Computed values

Compound & Case & Theory & Smallest interatomic distance between non-bonded adsorbate Cl and surface Si atoms [Å] \\
\hline
SiMe3Cl adsorbed on α-cristobalite SiO2(101) with 4.9 Si-H per nm² & 0.61 intact molecules per nm² & r2SCAN+rVV10 & 3.74 \\